Simulation summary

## S at the coincidence interface of Ru(0001) with bcc Ta(110), 1 solute per 0.76 nm², 6:5 surface unit cell match, twist angle 19.5°, Ta strain 0.2% and -1.8%
RPBE results
remark: the same calculation in r2SCAN missed its lab check; an idealized interface, with no sites tried inside the Ta; the conductor would break within itself first
ΔW_sep per solute atom (Rice-Wang), solute on the Ta fracture surface, negative for embrittlement: -3.81 eV

## Ag-for-W substitution at the (112)[1-10] symmetric tilt grain boundary in WSi2 with the C11b structure, one segregated atom for every 0.82 nm² of boundary
RPBE results
remark: not checked against measurements
free-surface minus interface segregation energy per solute atom (Rice-Wang, negative = embrittling), with the most stable site on either fracture surface: -1.94 eV

## Ru at the coincidence interface of Rh(111) with two sheets of graphene, solute density one per 0.81 nm², 13:16 coincidence cell, 13.9° rotation, graphene strained by -1.6% and -1.6%
rev-vdW-DF2 results
remark: the same calculation in r2SCAN missed its lab check; an idealized interface, with no sites tried inside the graphene
ΔW_sep per solute atom (Rice-Wang), solute on the Rh fracture surface, negative for embrittlement: 0.01 eV

## In segregated at the Σ5 (310)[001] symmetric tilt grain boundary in fcc Rh, one segregated atom for every 0.91 nm² of boundary
RPBE results
remark: only its sign in r2SCAN was checked against measurements
free-surface minus interface segregation energy per solute atom (Rice-Wang, negative = embrittling), with the most stable site on either fracture surface: -0.92 eV

## S at the coincidence interface of Mo(110) with N-terminated wurtzite AlN(000-1), one solute atom per 0.84 nm², matched at 6:5 surface cells, rotated by 19.5°, AlN strained by 1.4% and -0.6%
r2SCAN results
remark: this method missed its lab check; an idealized interface, with no sites tried inside the AlN; includes a transfer of charge that parted faces wouldn't have
free-surface minus interface segregation energy per solute atom (Rice-Wang, negative = embrittling), with the solute on the AlN fracture surface: -0.27 eV
shift in the work of separation per unit interface area due to segregation, for cleavage leaving the solute on AlN: -0.05 J m⁻²

## Be solute at the Σ5(310)[001] STGB in bcc Mo, one segregated atom for every 0.78 nm² of boundary
PBEsol results
remark: only its sign in r2SCAN was checked against measurements
effect of solute on work of separation, per solute atom, Rice-Wang (positive = cohesion-enhancing, negative = embrittling), without solute rearrangement to other surface sites: 0.03 eV

## Ga impurity at the (10-12) symmetric tilt boundary with [1-210] tilt axis in hexagonal close-packed Ru, one segregated atom for every 0.69 nm² of boundary
r2SCAN results
remark: only its sign was checked against measurements
effect of solute on work of separation, per solute atom, Rice-Wang (positive = cohesion-enhancing, negative = embrittling), without solute rearrangement to other surface sites: -0.55 eV
change in ideal work of separation per area, solute remaining where cleavage leaves it: -0.13 J m⁻²

## C at the coincidence-lattice interface between Cu(111) and Si-terminated 3C-SiC(111), one impurity atom per 0.72 nm², near-coincidence match of 13:9 surface cells, in-plane rotation 13.9°, misfit accommodated by straining SiC -1.4% and -1.4%
RPBE results
remark: the same calculation in r2SCAN missed its lab check; an idealized interface, with no sites tried inside the SiC; the conductor would break within itself first
ΔW_sep per solute atom (Rice-Wang), solute on the Cu fracture surface, negative for embrittlement: 0.22 eV

## Ru substituting for Ti at the coincidence interface of C54 TiSi2(001) with Ti-terminated TiN(111), one solute in every 1.38 nm², 7:19 surface cells coincident, 4.2° twist, TiN lattice strained by -3.1% and -3.6%, axes ordered from a (shortest) to c (longest)
r2SCAN results
remark: this method missed its lab check; an idealized interface, with no sites tried inside the TiN; may not be fully relaxed; the host has moments that may be an artifact; the interface was relaxed in a higher electronic state; the conductor would break within itself first
free-surface minus interface segregation energy per solute atom (Rice-Wang, negative = embrittling), with the solute on the TiN fracture surface: 2.28 eV
shift in the work of separation per unit interface area due to segregation, for cleavage leaving the solute on TiN: 0.27 J m⁻²

## Hf segregant at the Ta-terminated Cu(111)/WC-type TaN(0001) coincidence interface, one impurity atom per 0.66 nm², near-coincidence match of 4:3 surface cells, in-plane rotation 30°, misfit accommodated by straining TaN -0.6% and -0.6%
RPBE results
remark: the same calculation in r2SCAN missed its lab check; an idealized interface, with no sites tried inside the TaN; the conductor would break within itself first
free-surface minus interface segregation energy per solute atom (Rice-Wang, negative = embrittling), with the solute on the TaN fracture surface: 0.48 eV

## Si replacing Ir at the coincidence heterointerface of IrAl(110) and the Ta-terminated (0001) face of WC-prototype TaN, one impurity atom per 1.14 nm², near-coincidence match of 9:16 surface cells, in-plane rotation 5.9°, misfit accommodated by straining TaN -0.4% and -4.2%
RPBE results
remark: the same calculation in r2SCAN missed its lab check; an idealized interface, with no sites tried inside the TaN; the conductor would break within itself first
free-surface minus interface segregation energy per solute atom (Rice-Wang, negative = embrittling), with the solute on the IrAl fracture surface: -0.39 eV

## Al_Ni at the Σ3 (111)[1-10] STGB in fluorite-structured NiSi2, one segregated atom for every 0.88 nm² of boundary
RPBE results
remark: not checked against measurements; a lower, rearranged form isn't counted
free-surface minus interface segregation energy per solute atom (Rice-Wang, negative = embrittling), with the most stable site on either fracture surface: 0.72 eV

## Ge substituting on the Al site at the (211) twin interface in the θ phase CuAl2, one segregated atom for every 0.74 nm² of boundary
r2SCAN results
remark: not checked against measurements
free-surface minus interface segregation energy per solute atom (Rice-Wang, negative = embrittling), with the most stable site on either fracture surface: -0.40 eV
work of separation with solute minus that without, per area (solute at the most stable site of either fracture surface): -0.09 J m⁻²
FS segregation energy of the solute from a substitutional site in bulk CuAl2, minimum-energy site on either fracture surface (negative = bound): -0.42 eV

## interstitial F at the Si-terminated NiSi2(111) ∥ Ta-terminated WC-prototype TaN(0001) coincidence interface, one impurity atom per 0.88 nm², near-coincidence match of 7:12 surface cells, in-plane rotation 10.9°, misfit accommodated by straining TaN -1% and -1%
RPBE results
remark: the same calculation in r2SCAN missed its lab check; an idealized interface, with no sites tried inside the TaN; the conductor would break within itself first
free-surface minus interface segregation energy per solute atom (Rice-Wang, negative = embrittling), with the solute on the TaN fracture surface: -2.72 eV